First-principles data

Crystal; Space group; System; Method; Remark; Result
SiC; P63mc, No. 186; N on Si's site at the C core of the basal 90° Shockley partial, 4H polytype, Burgers vector 1/3⟨1-100⟩, line along ⟨11-20⟩, glide plane (0001), core structure: glide set, with the double-period reconstruction, one defect per 12.3 Å of line; r2SCAN meta-GGA; -; "nearest-neighbor distance of N at the dislocation core, charge state 0 1.52 Å; net atomic charge of N at the dislocation core from Löwdin population analysis, charge state 0 -0.17 e; local magnetic moment of N at the dislocation core, charge state 0 (Hirshfeld partitioning) 0.08 μB; lowest-energy site to core center distance (q = 0) 2.2 Å; excess Voronoi volume of its most stable site in the clean dislocation core, for charge state 0 -2.3 %"
GaAs; F-43m, No. 216; N on As's site at the Ga core of the Lomer edge dislocation, Burgers vector 1/2⟨110⟩, line along ⟨110⟩, glide plane (001), core structure: 5/7 ring, one defect per 16.0 Å of line; r2SCAN meta-GGA; the crystal between the cell's cores is strongly sheared; "nearest-neighbor distance of N at the dislocation core, charge state 0 1.99 Å; net atomic charge of N at the dislocation core from Löwdin population analysis, charge state 0 -0.73 e; lowest-energy site to core center distance (q = 0) 5.8 Å; excess Voronoi volume of its most stable site in the clean dislocation core, for charge state 0 -7.2 %"